Simulation summary

Calculations on Ca1 Pt1 Si1 in P213 with r²SCAN, from the Fermi surface yield a mean free-carrier plasma frequency ωpl of 2.85 eV.

With r²SCAN, from the Fermi surface, we obtain for ordered Mg0.75Zn0.25 in P63/mmc a mean free-carrier plasma frequency ωpl of 6.28 eV.

With PBE, from the Fermi surface, we obtain for In1 La3 in P63/mmc a mean free-carrier plasma frequency ωpl of 2.89 eV.

Calculations on Pt4Si in P4/nmm with r²SCAN, from the Fermi surface yield a mean free-carrier plasma frequency ωpl of 5.37 eV.